Computed values

* Ru–Sn pair (neutral atoms, isolated), lowest electronic state found, relative to the separate atoms: scalar-relativistic ωB97M-V (remark: not checked against measurements) pair potential V(r) at r = 1.4 Å 43.72 eV, pair potential V(r) at r = 1.5 Å 27.58 eV, pair potential V(r) at r = 1.6 Å 16.91 eV, pair potential V(r) at r = 1.8 Å 5.059 eV, pair potential V(r) at r = 2 Å 0.013 eV, pair potential V(r) at r = 2.2 Å -1.778 eV
* Cl–Ge pair (neutral atoms, isolated), lowest electronic state found, relative to the separate atoms: scalar-relativistic ωB97M-V (remark: not checked against measurements) pair potential V(r) at r = 0.2 Å 10199.1 eV, pair potential V(r) at r = 0.25 Å 6290.9 eV, pair potential V(r) at r = 0.3 Å 4059.1 eV, pair potential V(r) at r = 0.35 Å 2751.4 eV, pair potential V(r) at r = 0.4 Å 1951.6 eV, pair potential V(r) at r = 0.45 Å 1436.3 eV
* Ne–Rb pair (neutral atoms, isolated), lowest electronic state found, relative to the separate atoms: scalar-relativistic LDA (remark: not checked against measurements) pair potential V(r) at r = 0.5 Å 776.3 eV, pair potential V(r) at r = 0.6 Å 455.6 eV, pair potential V(r) at r = 0.7 Å 268.7 eV, pair potential V(r) at r = 0.8 Å 161.0 eV, pair potential V(r) at r = 0.9 Å 100.6 eV, pair potential V(r) at r = 1 Å 65.85 eV
* Rh–Cs pair (neutral atoms, isolated), lowest electronic state found, relative to the separate atoms: scalar-relativistic r2SCAN (remark: not checked against measurements) pair potential V(r) at r = 1.4 Å 41.70 eV, pair potential V(r) at r = 1.5 Å 25.43 eV, pair potential V(r) at r = 1.6 Å 14.93 eV, pair potential V(r) at r = 1.8 Å 3.886 eV, pair potential V(r) at r = 2 Å -0.310 eV, pair potential V(r) at r = 2.2 Å -1.510 eV
* Be–Br pair (neutral atoms, isolated), lowest electronic state found, relative to the separate atoms: scalar-relativistic CCSD(T) (remark: not checked against measurements) pair potential V(r) at r = 0.35 Å 856.7 eV, pair potential V(r) at r = 0.4 Å 624.1 eV, pair potential V(r) at r = 0.45 Å 456.0 eV, pair potential V(r) at r = 0.5 Å 336.8 eV, pair potential V(r) at r = 0.6 Å 193.4 eV, pair potential V(r) at r = 0.7 Å 119.1 eV
* an isolated pair of neutral Be and Xe atoms, lowest electronic state found, relative to the separate atoms: scalar-relativistic MP2 (remark: not checked against measurements) pair potential V(r) at r = 0.4 Å 896.6 eV, pair potential V(r) at r = 0.45 Å 672.2 eV, pair potential V(r) at r = 0.6 Å 307.5 eV, pair potential V(r) at r = 0.7 Å 191.5 eV, pair potential V(r) at r = 0.8 Å 125.2 eV, pair potential V(r) at r = 0.9 Å 85.61 eV
* an isolated pair of neutral Se and Zr atoms, lowest electronic state found, relative to the separate atoms: scalar-relativistic ωB97M-V (remark: not checked against measurements) pair potential V(r) at r = 0.7 Å 652.2 eV, pair potential V(r) at r = 0.8 Å 400.6 eV, pair potential V(r) at r = 0.9 Å 257.8 eV, pair potential V(r) at r = 1 Å 169.3 eV, pair potential V(r) at r = 1.1 Å 112.0 eV, pair potential V(r) at r = 1.2 Å 73.89 eV
* Br–Bi pair (neutral atoms, isolated), lowest electronic state found, relative to the separate atoms: scalar-relativistic r2SCAN (remark: not checked against measurements; lacks spin-orbit coupling, which matters here) pair potential V(r) at r = 1.1 Å 170.9 eV, pair potential V(r) at r = 1.2 Å 113.2 eV, pair potential V(r) at r = 1.3 Å 75.79 eV, pair potential V(r) at r = 1.4 Å 50.81 eV, pair potential V(r) at r = 1.5 Å 33.73 eV, pair potential V(r) at r = 1.6 Å 21.93 eV
* Sr–Ir pair (neutral atoms, isolated), lowest electronic state found, relative to the separate atoms: scalar-relativistic ωB97M-V (remark: not checked against measurements; lacks spin-orbit coupling, which matters here) pair potential V(r) at r = 1.8 Å 2.316 eV, pair potential V(r) at r = 2 Å -0.381 eV, pair potential V(r) at r = 2.2 Å -1.510 eV
* an isolated pair of neutral In and Hf atoms, lowest electronic state found, relative to the separate atoms: scalar-relativistic CCSD(T) (remark: not checked against measurements; lacks spin-orbit coupling, which matters here; less sure, as one determinant describes the pair poorly) pair potential V(r) at r = 1.8 Å 10.29 eV, pair potential V(r) at r = 2.2 Å 0.898 eV
* Sr–Pd pair (neutral atoms, isolated), lowest electronic state found, relative to the separate atoms: scalar-relativistic CCSD(T) (remark: not checked against measurements; less sure, as one determinant describes the pair poorly) pair potential V(r) at r = 0.7 Å 868.0 eV
* Ti–V pair (neutral atoms, isolated), lowest electronic state found, relative to the separate atoms: scalar-relativistic PBE0 (remark: not checked against measurements) pair potential V(r) at r = 0.2 Å 9576.8 eV, pair potential V(r) at r = 0.25 Å 5972.3 eV, pair potential V(r) at r = 0.3 Å 3869.7 eV, pair potential V(r) at r = 0.35 Å 2589.1 eV, pair potential V(r) at r = 0.4 Å 1799.2 eV, pair potential V(r) at r = 0.45 Å 1298.5 eV